Compound; Space group; Case; Functional; Remark; Ionization potential [eV]
Si3GeC2O4; C2; sheet, 1 layer; PBE+D3(BJ); doubtful; 6.81